Calculated properties

## crystalline InGaZnO4 (R3m) at a substitutional Mn doping level of 1.4×10²¹/cm³ (Zn-site fraction 11.1%), Ga and Zn ordered into separate layers, periodic impurities in the neutral charge state, lattice vectors from r2SCAN before doping, SOC off
LAK on r²SCAN geometries results
remark: not checked against measurements
cell volume times rms matrix element of the dopant potential between conduction states separated by 0.73 Å⁻¹ and lying 1.51 eV from the band edge: 15 eV Å³

## Si3H8* → SiH3SiH2SiH2* + H* on CoSi2(111), Si-terminated, 1.8 PF3 nm⁻² precoverage, A = 1.12 nm²
rev-vdW-DF2 results
Si-H bond length in the transition state (breaking bond): 1.80 Å
modulus of the imaginary harmonic frequency of the transition structure on a rigid slab: 640 cm-1
net Bader charge on the adsorbate in the activated complex: -0.21 e
E_ZPE(TS) − E_ZPE(IS): -0.06 eV

## CH3C(O)CHCCH2 adsorbed on Si-terminated IrSi(011) (axes b < a < c) precovered with 2.5 OH per nm², 1.57 nm² cell
rev-vdW-DF2 results
minimum bond length from adsorbed-species carbon to surface iridium: 2.17 Å
minimum bond length from adsorbed-species carbon to surface silicon: 1.88 Å
minimum bond length from adsorbed-species oxygen to surface silicon: 1.74 Å
maximum C–C bond distance in the adsorbate: 1.48 Å
d(C–O) in the adsorbate: 1.33 Å

## SiO2 layer on the 4H-SiC(11-20) surface, C atom (bonded to 3 Si at 1.77 to 1.78 Å; 2.1 Å from the defect's centre; 2.0 Å into the 4H-SiC from the interface) at a Si vacancy (charge -3; spin moment 1 μB; 3.8 Å into the 4H-SiC from the interface) in a stack
PBEsol ΔSCF on HSE06 geometries results
remark: atoms' shifts narrowly missed their lab check; one small model of the interface
C 1s core-level shift in the initial-state approximation, relative to the average for atoms inside the 4H-SiC in the absence of the defect: -2.78 eV
total minus initial-state C 1s core-level shift, both referenced to the mean line inside defect-free 4H-SiC: -0.03 eV

## the reaction AlH(CH3)2* → Al(CH3)2* + H* on Al-terminated Al3Ti(110) precovered with 3.6 CH3CH(CH3)O per nm², 1.4 nm² cell
optB88-vdW//rev-vdW-DF2 results
remark: the same calculation in rev-vdW-DF2 missed its lab check on clean surfaces' barriers; the layer rearranges into a higher form than its reference, and a lower one may exist; the barrier may be too low, as DFT didn't follow the whole path; it binds differently on the clean surface
change in transition-state energy from the clean surface, with both energies relative to the gas: 1.02 eV

## Os2Al3 in I4/mmm, #139, unsupported 1.42-nm-thick nanosheet with (001) faces, made, slab of 10 atomic planes cleaved to leave Al 1.26 Å above the underlying Os plane on each face, conduction along [010] at 300 K
RPBE on rescaled r²SCAN geometries results
remark: not checked against measurements
ballistic-limit G/W: 9.37 G₀/nm
ballistic conductance normalised to cross-sectional area: 0.507 ×10¹⁵ S/m²
ballistic G/A as a fraction of the bulk value: 0.944
conductivity ratio σ/σ_bulk assuming equal, constant relaxation times: 1.10

## amorphous Si3N4 with 4.3 NH2 and 4.3 NH per nm², etch step (*N)2(*NH)SiF + HF(g) + NH3(g) → (*N)2SiF2 + *NH2 + NH3(g) (HF breaking the Si-N back bond (to *NH), with NH3 as the proton's relay), at the Si that starts bonded to F at 1.61, N at 1.70, N at 1.78 and N at 1.82 Å, whose 1.70 Å bond breaks, 1.16 nm² cell
RPBE//r²SCAN+rVV10 results
remark: not checked against measurements; one patch of a glass that a learned potential made; one site of one small amorphous model; other bonds change too; the surface is metastable, as it has a lower form
ΔE_rxn (separated reactants → separated products, best site found): 1.63 eV

## amorphous indium gallium zinc oxide with an atomic ratio of In:Ga:Zn = 2:1:3, defectless
HSE06 on r²SCAN geometries results
remark: such values missed their lab check; a learned potential made the glass
highest average absolute ⁶⁷Zn quadrupole coupling constant C_Q of 7 quenched models: 23.7 MHz
1σ variation of the mean ⁶⁷Zn C_Q magnitude across 7 quenched samples: 1.6 MHz
average magnitude of the ⁷¹Ga quadrupole coupling constant C_Q, mean of 7 quenched samples: 15.6 MHz
mean size of the quadrupole coupling C_Q of ⁷¹Ga, lowest of 7 quenched samples: 14.1 MHz
gallium-71 mean absolute C_Q (max of 7 quenched samples): 17.4 MHz
1σ variation of the mean ⁷¹Ga C_Q magnitude across 7 quenched samples: 1.2 MHz

## AbC–AbbA-stacked parallel van der Waals heterobilayer of GaSe-type AlSe on HfSe2, stacking written from the bottom layer up, anion sites capitalized, lattice mismatch fully accommodated by strain
rev-vdW-DF2 results
remark: not checked against measurements
absolute VBM position (referenced to the vacuum above): -5.615 eV
conduction-band minimum (CBM) measured from the upper-surface vacuum level: -5.085 eV

## Ar at the bcc Mo Σ9 (221)[1-10] symmetric tilt GB, solute concentration at the boundary of 1 atom/0.89 nm²
r²SCAN results
remark: not checked against measurements
E(solute at its as-cleaved free-surface site) − E(solute on a substitutional site in bulk Mo): -7.27 eV

## the reaction Zn(C2H5)2* → Zn(C2H5)* + C2H5* on Ir(111) precovered with 6.8 Cl per nm², 1.03 nm² cell
r²SCAN+rVV10//rev-vdW-DF2 results
remark: the same calculation in rev-vdW-DF2 missed its lab check on clean surfaces' barriers; an adsorbed state may be short-lived; it may split as it lands; the saddle is mainly another motion than the bond's breaking; the top lies below the separated reactants or products
forward activation barrier from the adsorbed reactant: -0.03 eV

## OsAl in Pm-3m, #221, Ta diffusion via vacancies, on the Al sublattice, in a pair with one Al vacancy
r²SCAN results
remark: in the lowest pair an atom of Os has filled the Al vacancy and left its own site empty
Bader charge of Ta in the lowest-energy configuration: 1.51 e
local magnetic moment on Ta in the most stable configuration: 0 μB
ground-state relaxation volume: 3.7 Å³
shortest Ta–Os interatomic distance in the most stable configuration: 2.63 Å
shortest Ta–Al interatomic distance in the most stable configuration: 2.94 Å

## NaCl-type ZnO with 4.17% Li and 4.17% B substitution on the cation sublattice, σ = 0, single SQS configuration, Zn44Li2B2O48
HSE06 on r²SCAN+rVV10 geometries results
remark: not checked against measurements
highest occupied level relative to that of the wurtzite phase, aligned at the anions: -0.07 eV
conduction band minimum relative to that of the wurtzite phase, anion-aligned: 0.24 eV

## 4H-SiC in P63mc, Al on Si's site next to Al on Si's site, 4H polytype, charge -1, spin 1/2, on the hexagonal site of Si and the hexagonal site of Si, about Cs symmetry, nucleus: Si with 4 C at 1.83 to 1.90 Å, 1.83 Å from the atom with the most spin, mean of 2 alike
DD-PBE0 on HSE06 geometries results
integrated spin magnetization in the atom's Voronoi volume: 0.002 electrons

## periclase (MgO), Cu substituting for Mg (Cu_{Mg}), net magnetization 2 μB (q = +1), 1 μB (q = 0)
r²SCAN results
remark: such values missed their lab check
reorganization energy in charge state +1, from the optimized geometry of charge state 0: 1.01 eV
mean number of phonons emitted (Huang–Rhys factor) on relaxing in charge state +1 from the charge 0 geometry: 15
effective phonon energy at charge +1, +1/0 configuration coordinate: 60 meV
reorganization energy in charge state 0, from the optimized geometry of charge state +1: 1.15 eV
mean number of phonons emitted (Huang–Rhys factor) on relaxing in charge state 0 from the charge +1 geometry: 16
effective phonon energy at charge 0, +1/0 configuration coordinate: 64 meV

## monoclinic HfO2, C–Lu defect pair (C_{O}–Lu_{Hf}), S = 1/2 center of charge 0 and roughly C1 symmetry, on the O site coordinated by 3 Hf at 2.08 Å on average
PBEsol on HSE06 geometries results
combined contribution of all carbon atoms to the net spin magnetisation: 0.66 electrons
combined contribution of all hafnium atoms to the net spin magnetisation: 0.09 electrons
combined contribution of all lutetium atoms to the net spin magnetisation: 0.00 electrons
combined contribution of all oxygen atoms to the net spin magnetisation: 0.24 electrons

## wurtzite AlN with Mg on 16.7% of the cation sites and Hf on 16.7% of the cation sites, (0001) film at +1% biaxial strain, one quasi-random Al32Mg8Hf8N48 cell, lowest unconstrained path found for polarization reversal in 48 formula units
r²SCAN+rVV10 results
remark: not checked against measurements
energy barrier to polarisation reversal, ΔEb: 58.7 meV per formula unit

## amorphous TiSi2O6, reaction Ti-O + NH3 → Ti-NH2 + H-O of one molecule with one Ti-O bond, at one 1.79 Å bond picked as typical, with the attacked Ti bonded to 4 O, and the leaving O to 1 Si and 1 Ti at an angle of 129° to the bond
r²SCAN+rVV10 results
remark: this method missed its lab check on reaction energies; a learned potential made the glass; other bonds change too; the search is unsure in glasses with a metal; the attacked bond doesn't fully break
reaction Gibbs energy at 25 °C and 1 bar partial pressure of each gas: 0.83 eV
reaction Gibbs energy at 400 °C and 1 bar partial pressure of each gas: 1.47 eV
reaction Gibbs energy at 900 °C and 1 bar partial pressure of each gas: 2.27 eV

## monoclinic ZrO2 in P21/c, F on O's site next to Nb on Zr's site, charge 0, spin 1, on the O site with 3 Zr at a mean 2.09 Å, about C1 symmetry, nucleus: Nb with 6 O at 2.09 to 2.28 Å and 1 F at 2.22 Å, part of the defect and with the most spin
HSE results
integrated spin magnetization in the atom's Voronoi volume: 1.501 electrons
s-projected spin magnetization within the atom's PAW sphere: 0.009 electrons
site-projected net spin of p character (PAW sphere): 0.013 electrons
Nd↑ − Nd↓ in the atom's PAW sphere: 1.438 electrons

## amorphous indium gallium zinc oxide with an atomic ratio of In:Ga:Zn = 1:4:1, O atom (bonded to 2 Ga and 1 Zn; 3.91 Å from the defect) at interstitial H (charge +1; as a hydroxyl; nearest metals Ga at 2.4 Å, Ga at 2.4 Å, Ga at 2.7 Å, In at 3.1 Å and Ga at 3.1 Å)
HSE06 on r²SCAN geometries results
remark: such values missed their lab check; a learned potential made the glass
¹⁷O quadrupole coupling constant (C_Q): -5.01 MHz

## the gas-phase reaction Rh(Me-amd)3 + H2 → RhH(Me-amd)2 + HMe-amd, Me-amd: N,N'-dimethylacetamidinato
transition-state theory on r²SCAN-D4//PBE0-D3(BJ) results
remark: not checked against measurements; oxidative addition wasn't searched
log10(k′/s⁻¹), with k′ the pseudo-first-order rate constant at 100 Pa co-reactant and 400 °C: -2.8

## alpha-Ge, As–As defect pair (As_{Ge}–As_{Ge}), energetically preferred configuration in each charge state
HSE results
remark: the pair may not be bound
(+1/0) charge transition level above the VBM at -1.5% hydrostatic volume change: 0.433 eV
(+1/0) charge transition level above the VBM at +1.5% hydrostatic volume change: 0.461 eV
defect level (+1/0) above Ev with -2% biaxial strain in the (001) plane, in the energetically preferred orientation: 0.324 eV
defect level (+1/0) above Ev with +2% biaxial strain in the (001) plane, in the energetically preferred orientation: 0.293 eV
Fermi level above EV at which the stable charge state changes between +1 and 0, for the lowest-energy defect orientation at -1% strain under uniaxial stress along [110]: 0.379 eV
Fermi level above EV at which the stable charge state changes between +1 and 0, for the lowest-energy defect orientation at +1% strain under uniaxial stress along [110]: 0.419 eV

## a single Zn adatom at a B step (with a triangular microfacet) of Al(111)
transition-state theory on r²SCAN+rVV10 results
remark: this method missed its lab check on barriers
periphery-diffusion hopping rate per path along the foot of the step at 25 °C: 6.4e+06 s⁻¹
periphery-diffusion hopping rate per path along the foot of the step at 100 °C: 8.6e+07 s⁻¹
periphery-diffusion hopping rate per path along the foot of the step at 250 °C: 1.7e+09 s⁻¹
periphery-diffusion hopping rate per path along the foot of the step at 400 °C: 8.6e+09 s⁻¹

## Ta in Im-3m, #229, P interstitial (P_{i}), p(P2) = 1 bar, compound formation neglected
r²SCAN+rVV10 on rescaled r²SCAN geometries results
remark: not checked against measurements; beyond the dilute limit, so only a formal value
base-10 logarithm of the solid solubility of phosphorus at 100 °C in atoms per matrix atom: 8.2
base-10 logarithm of the solid solubility of phosphorus at 400 °C in atoms per matrix atom: 2.5
base-10 logarithm of the solid solubility of phosphorus at 800 °C in atoms per matrix atom: -0.1